## a-(Al₂O₃)₀.₃₈₅(TiO₂)₀.₅₁₉(Ta₂O₅)₀.₀₉₆
r²SCAN+rVV10 results
remark: a learned potential made the glass; this method failed its lab check; its conductivities tend to be low
Allen-Feldman thermal conductivity (100 K): 0.453 W/(m K)
Allen-Feldman thermal conductivity (150 K): 0.694 W/(m K)
Allen-Feldman thermal conductivity (200 K): 0.880 W/(m K)
Allen-Feldman thermal conductivity (250 K): 1.02 W/(m K)
Allen-Feldman thermal conductivity (400 K): 1.25 W/(m K)
Allen-Feldman thermal conductivity (500 K): 1.33 W/(m K)

## a-Si₄₀N₄₀O₂₀ (at.%), Au interstitial, averaged over sites
HSE results
remark: this method missed its lab check in oxides; a learned potential made the glass
vertical level above valence band (charge -1 to 0): 1.01 eV
vertical level below conduction band (charge -1 to 0): 3.67 eV

## amorphous Si15As6Se79
r²SCAN+rVV10 results
remark: a learned potential made the glass
mean Born charge (As): 1.66 e
mean Born charge (Se): -0.55 e
mean Born charge (Si): 2.27 e

## a-Si₃₁C₅₃O₁₀H₆ (density 2.655 g/cm³)
r²SCAN+rVV10 results
remark: a learned potential made the glass; this method failed its lab check; its conductivities tend to be low
Allen-Feldman thermal conductivity at 300 K: 1.05 W/(m K)
thermal diffusivity at 300 K: 0.519 mm²/s